According to r2SCAN+rVV10, a shorted capacitor of wurtzite AlN (0001) between Pt(111) electrodes (8 cation planes thick, fcc Pt strained to fit the film, abrupt single-domain model, with 1 N added for each outermost cation at its top interface, polarized toward the top interface, at the interface that the polarization points toward) (remark: not checked against measurements; an electrode reconstructed) has an areal density of N(film)–Pt(electrode) contacts of 24.0 per nm², a shortest N(film)–Pt(electrode) distance of 1.97 Å and an average N(film)–Pt(electrode) contact distance of 2.04 Å.